Calculated properties

Calculations on Gd on Si's site in alpha-Si3N4 (space group P31c) (on the 6c site with 4 N neighbours at a mean 1.74 Å) with hybrid DFT (HSE06) (remark: the host's gap may be too narrow; not checked against measurements; 4f levels left out) yield a (1+/1−) transition level above the valence band of 1.84 eV and a (1+/1−) transition level below the conduction band of 4.29 eV.